Computed values

| Formula | Space group | System | Theory | Remark | Result |
|---|---|---|---|---|---|
| unsupported (011) nanosheet comprising 8 cationic layers of orthorhombic Pca21-HfO2 | - | polar axis c, with 1 × (NH2⁻ added on the positive face and H⁺ added on the negative face) per 37 Å² cell | r2SCAN+rVV10 | not checked against measurements | film-center polar displacement along the bulk polar direction divided by the bulk polar displacement 107 %; mid-film cation–anion polar displacement (in-plane magnitude) 0.218 angstrom; polar cation shift u⊥ w.r.t. anions (film center, toward the + face) 0.219 angstrom |
| amorphous In-Ga-Zn oxide (In:Ga:Zn = 1:1:2) | - | In atom (neighbours O at 2.12, 2.16, 2.17, 2.21, 2.24 and 2.26 Å; nearest metal Zn at 2.94 Å; 4.4 Å from the defect) at an O vacancy (charge +1; the missing O was bonded to 2 In, 1 Ga and 1 Zn; nearest metals Ga at 1.9 Å, In at 2.1 Å, Zn at 2.5 Å, In at 2.7 Å and Ga at 3.0 Å) | HSE06 on r2SCAN geometries | not checked against measurements; a learned potential made the glass; this method's Ga and In couplings were 30 to 70% too small in two measured radicals; the isotropic part lacks core polarization; this form is never the stable one in HSE06 | ¹¹⁵In isotropic hyperfine coupling constant 64.1 MHz; ¹¹⁵In HFCC (smallest-magnitude principal component) 63.3 MHz; ¹¹⁵In hyperfine coupling tensor principal component (intermediate in magnitude) 63.6 MHz; principal ¹¹⁵In hyperfine coupling constant of greatest magnitude 65.4 MHz |
| CH3CH2CHCH2 adsorbed on Si-terminated PtSi(011) (axes b < a < c) | - | - | rev-vdW-DF2 | this method missed its lab check on binding energies | adsorption Gibbs free energy ΔG_ads(T, p) at T = 200 °C and p = 10 Pa, harmonic approximation -0.43 eV; adsorption Gibbs free energy ΔG_ads(T, p) at T = 300 °C and p = 10 Pa, harmonic approximation -0.14 eV; adsorption Gibbs free energy ΔG_ads(T, p) at T = 400 °C and p = 10 Pa, harmonic approximation 0.14 eV |
| the reaction TiI4* + Si* → TiI3* + SiI* on Si/Ti-terminated C54-TiSi2(131) (axes a < b < c) | - | - | r2SCAN+rVV10//rev-vdW-DF2 | the same calculation in rev-vdW-DF2 missed its lab check; close to its periodic image, so may depend on the cell's size | ΔE‡ from the separately adsorbed reactants 1.10 eV |
| Si | Fd-3m | cleavage through a sheet of interstitial F in the (111) plane, 1.95 F per nm² or 1 per 4 primitive cells of the plane, neutral cell, cut between atomic planes 2.36 Å apart | PBEsol on rescaled r2SCAN geometries | not checked against measurements; may depend on the slab's thickness; less certain, as the guest may lift the face's reconstruction | change in relaxed cleavage energy per fluorine atom (energy of segregation from the crystal to the cleaved surface, negative means embrittlement) -2.56 eV; relative change in relaxed work of separation with respect to the pure crystal -28.3 %; Griffith work of fracture after relaxation (both fracture surfaces together) 2.03 J/m2 |
| gas-phase reaction Ru(chd)(CO)2 + C6H5OH → RuH(OC6H5)(chd)(CO)2 | - | second reactant: a molecular model of a phenolic hydroxyl; surface modeled: an oxidised carbon mask, or a resist; chd: 1,3-cyclohexadiene | PBE0-D3(BJ)//ωB97X-D3(BJ) | not checked against measurements | singlet TS enthalpy relative to isolated reactants (T = 298 K) 79.3 kJ mol⁻¹ |
| amorphous InGaZnO4 cooled from the melt at 3 K/ps | - | In atom (neighbours O at 2.11, 2.12, 2.15, 2.22, 2.24 and 2.42 Å; nearest metal Zn at 2.93 Å; 4.68 Å from the defect) at an O vacancy (charge +1; the missing O was bonded to 1 Ga and 3 Zn; nearest metals Ga at 1.9 Å, Zn at 2.1 Å, Zn at 2.8 Å, Zn at 3.1 Å and Ga at 3.3 Å) | HSE06 on r2SCAN geometries | not checked against measurements; a learned potential made the glass; it may ionize in a larger cell; this method's Ga and In couplings were 30 to 70% too small in two measured radicals; the isotropic part lacks core polarization; this form is never the stable one in HSE06 | ¹¹⁵In isotropic hyperfine coupling constant 49.3 MHz; ¹¹⁵In HFCC (smallest-magnitude principal component) 48.3 MHz; ¹¹⁵In hyperfine coupling tensor principal component (intermediate in magnitude) 48.6 MHz; principal ¹¹⁵In hyperfine coupling constant of greatest magnitude 51.1 MHz |
| reaction of adsorbed N,N'-dimethylacetamidinate with adsorbed N2H4 to give adsorbed N,N'-dimethylacetamidine and adsorbed NH2NH on Ni(111) | - | HMe-amd: N,N'-dimethylacetamidine, Me-amd: N,N'-dimethylacetamidinate | r2SCAN+rVV10//rev-vdW-DF2 | not checked against measurements | reaction energy E_rxn, non-interacting separate adsorbates -0.18 eV |
| tetragonal (P42/nmc) HfO2 with Al on 3.12% of the cation sites and Ta on 3.12% of the cation sites | - | stress-free, one quasi-random Hf30AlTaO64 cell | r2SCAN+rVV10 | this method missed its lab check; the tetragonal cell is distorted, and is tetragonal only on average | energy relative to the polar o-phase (Pca2_1) 55.5 meV per formula unit |
| SiC | P63mc, no. 186 | interstitial H at the C core of the Frank partial of vacancy type, 4H polytype, Burgers vector 1/4[0001], line along ⟨11-20⟩, fault plane (0001), lowest core structure found, one defect per 12.3 Å of line | r2SCAN meta-GGA | not checked against measurements | core-site defect level (+1/0) above bulk Ev 1.18 eV; Fermi level above the bulk VBM at which the defect in the bulk changes between charge states +1 and -1 1.35 eV |
| pristine (101) facet of anatase TiO2 | - | etch step CCl4(g) → CCl3 (near the surface, with no covalent bond to it) + Cl (on 1 Ti), where the CCl3 is held as a cation (CCl4 breaking its C-Cl bond), 1.16 nm² cell | r2SCAN+rVV10 | the saddle may be that of another motion | chlorine-carbon distance in the transition-state geometry, for the bond that breaks 3.34 angstrom; lower bound on the magnitude of the transition-state imaginary frequency 36 cm⁻¹ |
| antipolar orthorhombic (Pbca) Hf0.5Zr0.5O2 | - | clamped to the polar phase's (111) plane at 0% biaxial strain, in its own lowest orientation, one quasi-random Hf16Zr16O64 cell | DFT-LDA | not checked against measurements | smallest of the three pseudocubic lattice parameters 4.979 angstrom; intermediate pseudocubic lattice constant 5.016 angstrom; long-axis lattice parameter of the pseudocubic cell 5.195 angstrom |
| PdLiH | P4/mmm, no. 123 | r2SCAN structure | r2SCAN + SOC + Boltzmann transport with a constant mean free path | the same calculation in r2SCAN missed its lab check; a component's sign depends on the scattering that is assumed | normal Hall coefficient at 295 K (low field along a, negative for n-type conduction) -3.11 ×10⁻¹⁰ m³/C; weak-field ordinary Hall constant at 295 K for a c-axis field (positive if hole-like) 3.34 ×10⁻¹⁰ m³/C; ordinary Hall coefficient R0 in the weak-field limit at 295 K, averaged over directions (negative for electron-like carriers) -0.963 ×10⁻¹⁰ m³/C |
| gas-phase reaction Al(CH3CH(CH2)CH3)2(hfac) → AlH(CH3CH(CH2)CH3)(hfac) + CH3C(CH2)CH3 | - | hfac: hexafluoroacetylacetonate | rev-vdW-DF2//PBE0-D3(BJ) | not checked against measurements | reaction enthalpy at 298 K 95.2 kJ mol⁻¹ |
| ordered PbZr0.5Ti0.5O3 | R3m, no. 160 | Mo_Pb, on the 3a site with 9 O neighbours at a mean 2.77 Å | r2SCAN with HSE06 band edges | a lower state may be missing; less sure for a partly filled d or f shell; the host's gap is unsure | (1-/1+) transition level above the valence band 3.00 eV; (1-/1+) transition level below the conduction band 0.88 eV; (2-/1-) double acceptor level above the valence band 3.10 eV; (2-/1-) double acceptor level below the conduction band 0.77 eV |
| zinc-blende GaAs | F-43m | interstitial Si, with the pure elements as reservoirs | HSE06 hybrid DFT | a lower state may be missing; the guest may have taken a host atom's site; not checked against measurements | formation energy in the 0 charge state with the Fermi level at the valence band maximum 4.59 eV |